First-principles data

According to DFT-r2SCAN, O interstitial in amorphous In-Ga-Zn-O (In:Ga:Zn = 2:1:3) (charge -1, with O bonded to Zn at 1.92 Å, Ga at 1.92 Å, Zn at 1.96 Å, Zn at 2.08 Å) (remark: a learned potential made the glass) has a Bader charge of that O of -1.20 e.